Li2ReCl6 (#148) by r²SCAN+D3(BJ) → ΔEf -1.5 eV atom⁻¹
Mg4Hg2Te3S3 (#1) by DD-RSH-CAM → calculated VBM–CBM gap 2.2 eV